With LAK, we obtain for V6MoFe (Cmmm) (remark: doubtful: it includes the strain energy of another functional's geometry) a formation energy of 0.04 eV/atom.
With PET-OMAD-S (machine-learned potential), we obtain for Cd6Mg2Se5Te3 (P3m1) a formation energy of -0.62 eV/atom.
With r2SCAN, we obtain for PbBeZn2S4 (P3m1) a formation energy of -0.80 eV/atom.
Calculations on V11Mo (Immm) with SevenNet-l3i5 (machine-learned potential) yield a formation energy of -0.03 eV/atom.
Calculations on HgPbTe$_2$ (P4/mmm) with HSE06 (remark: doubtful: it includes the strain energy of another functional's geometry) yield a formation energy of -0.03 eV/atom.
With MACE-MPA-0 (machine-learned potential), we obtain for Ti5Te6Se2 (C2/m) a formation energy of -0.87 eV/atom.
With r2SCAN, we obtain for Ni$_7$Fe$_2$ (P$\bar{6}$2m) a formation energy of -0.01 eV/atom.
Calculations on CdSiBr$_6$ (R$\bar{3}$) with BEEF-vdW yield a formation energy of -0.74 eV/atom.
With SCAN+rVV10, we obtain for AgRhFe (P4/nmm) (remark: not the ground state; doubtful: it includes the strain energy of another functional's geometry) a formation energy of 0.08 eV/atom.
With PET-MAD-S 1.6 (machine-learned potential), we obtain for HfZrN2 (R-3m) a formation energy of -1.95 eV/atom.
With PET-OMat-S (machine-learned potential), we obtain for WV$_2$Ge$_2$ (P4/mbm) a formation energy of -0.08 eV/atom.
With HSE06, we obtain for K2TeI6 (I4/m) a formation energy of -0.88 eV/atom.
Calculations on Zn$_2$Mg$_2$HgSeTe$_4$ (Cm) with r2SCAN yield a formation energy of -0.71 eV/atom.
Calculations on Ag$_2$La$_2$CaSrS$_6$ (Pm) with MACE-MPA-0 (machine-learned potential) yield a formation energy of -1.62 eV/atom.
Calculations on BiSc$_2$S (R$\bar{3}$m) with PBEsol yield a formation energy of -1.32 eV/atom.
With PET-MAD-S 1.6 (machine-learned potential), we obtain for Sn$_2$Te$_5$ (C2/m) a formation energy of -0.10 eV/atom.